First-principles data

With DFT (LDA), we obtain for Cd2Zn2TeSe3 (R3m, no. 160) a formation energy per atom of -0.5 eV atom⁻¹. Calculations on K4AgAuSb2 (C2/m, no. 12) with DFT (PBE) yield a lattice constant a of 8.174 Å, a lattice parameter b of 10.61 Å, a cell parameter along the c axis of 6.459 Å, a ρ of 4.178 g cm⁻³, an average nearest-neighbor distance of 3.146 Å and a Sb–neighbour distance averaged over the 2 closest atoms of 2.705 Å.